PBEsol on HSE06 geometries run on HfSiO4 (I41/amd), P on Si's site next to Ti on Hf's site, charge 0, spin 1/2, about C2v symmetry, nucleus: Hf with 8 O at 2.11 to 2.27 Å, 3.71 Å from the atom with the most spin, mean of 2 alike finished: Voronoi spin population of the atom = 0.006 electrons
PBEsol on HSE06 geometries run on monoclinic HfO₂ (P2₁/c), Ti(Hf)-Ba(Hf), charge -1, spin 1/2, about C1 symmetry, nucleus: Ti with 6 O at 1.85 to 2.18 Å, part of the defect, 2.97 Å from the atom with the most spin (remark: this charge is never the stable one) finished: Voronoi spin population of the atom = 0.004 electrons
DD-PBE0 on HSE06 geometries run on 4H-SiC, S(C)-Mg(Si), 4H polytype, charge +1, spin 1/2, on the quasi-cubic site of C and the quasi-cubic site of Si, about C1 symmetry, nucleus: Si with 4 C at 1.85 to 1.90 Å, 1.85 Å from the atom with the most spin finished: Voronoi spin population of the atom = 0.002 electrons
DD-PBE0 on HSE06 geometries run on monoclinic ZrO₂, Ru(Zr), charge -3, spin 1/2, about C1 symmetry, nucleus: Zr with 7 O at 2.01 to 2.30 Å and 1 Ru at 2.79 Å, 2.79 Å from the atom with the most spin (remark: this charge is never the stable one) finished: Voronoi spin population of the atom = -0.022 electrons
PBEsol on HSE06 geometries run on α-quartz SiO₂, Hf(Si)-C(Si), charge +1, spin 1/2, about C1 symmetry, nucleus: Hf with 4 O at 1.89 to 2.04 Å, part of the defect, 2.94 Å from the atom with the most spin finished: Voronoi spin population of the atom = -0.002 electrons
PBEsol on HSE06 geometries run on HfZrO4 (Pc), La on Zr's site next to La on Zr's site, polar orthorhombic phase, Hf and Zr in alternate (001) planes, charge -1, spin 1/2, about C1 symmetry, nucleus: Hf with 7 O at 2.00 to 2.36 Å, 2.08 Å from the atom with the most spin (remark: this charge is never the stable one) finished: Voronoi spin population of the atom = -0.007 electrons
r2SCAN on HSE06 geometries run on h-BN, Mg(B)-Mg(B), at the measured lattice, charge -1, spin 1/2, about C1 symmetry, nucleus: Mg with 4 N at 1.92 to 2.27 Å, part of the defect, 1.92 Å from the atom with the most spin (remark: this charge is never the stable one) finished: Voronoi spin population of the atom = 0.013 electrons
r2SCAN on HSE06 geometries run on rutile SnO2 (P42/mnm), In on Sn's site next to In on Sn's site, charge +1, spin 3/2, about C1 symmetry, nucleus: Sn with 6 O at 2.00 to 2.13 Å, 2.13 Å from the atom with the most spin (remark: a lower, rearranged state exists; a state with opposed spins is lower; the ground state is unsure) finished: Voronoi spin population of the atom = -0.008 electrons
PBEsol on HSE06 geometries run on hexagonal La₂O₃, Si(La)-Ge(La), charge -1, spin 1/2, about C1 symmetry, nucleus: Si with 4 O at 1.62 to 1.68 Å and 1 La at 3.22 Å, part of the defect, 4.25 Å from the atom with the most spin (remark: this charge is never the stable one) finished: Voronoi spin population of the atom = 0.002 electrons
PBEsol on HSE06 geometries run on zinc-blende GaAs, Hᵢ-O(As), charge +1, spin 1/2, about Cs symmetry, nucleus: Ga with 1 H at 2.26 Å and 3 As at 2.43 to 2.45 Å, with the most spin (remark: this charge is never the stable one) finished: Voronoi spin population of the atom = 0.249 electrons
r2SCAN on HSE06 geometries run on w-AlN, Au(Al), charge +1, spin 3/2, about C3v symmetry, nucleus: Al with 4 N at 1.87 to 1.89 Å, 3.17 Å from the atom with the most spin, mean of 6 alike finished: Voronoi spin population of the atom = 0.006 electrons
r2SCAN on HSE06 geometries run on ZrSiO₄ (I4₁/amd), La(Zr), charge +1, spin 1, about C1 symmetry, nucleus: Si with 4 O at 1.60 to 1.65 Å, 1.65 Å from the atom with the most spin (remark: the defect's images may have set the spin's place) finished: Voronoi spin population of the atom = -0.009 electrons
r2SCAN on HSE06 geometries run on diamond-cubic Ge (Fd-3m), W on Ge's site, at the measured lattice, charge -1, spin 1/2, about D2d symmetry, nucleus: W with 4 Ge at 2.44 to 2.45 Å, part of the defect and with the most spin finished: Voronoi spin population of the atom = 0.851 electrons
DD-PBE0 on HSE06 geometries run on diamond cubic Si, Be(Si), charge -1, spin 1/2, about Cs symmetry, nucleus: Si with 4 Si at 2.36 to 2.37 Å, 5.8 Å from the atom with the most spin (remark: probably depends on the cell's size) finished: Voronoi spin population of the atom = 0.025 electrons
r2SCAN on HSE06 geometries run on beta-Si3N4 (P63/m), Tc on Si's site, charge +2, spin 1/2, about Cs symmetry, nucleus: Si with 4 N at 1.71 to 1.78 Å, 3.02 Å from the atom with the most spin, mean of 2 alike finished: Voronoi spin population of the atom = 0.009 electrons
DD-PBE0 on HSE06 geometries run on wurtzite GaN (P63mc), Ca on Ga's site next to P on N's site, charge 0, spin 1/2, about C3v symmetry, nucleus: P with 3 Ga at 2.23 Å and 1 Ca at 2.61 Å, part of the defect and with the most spin finished: Voronoi spin population of the atom = 0.614 electrons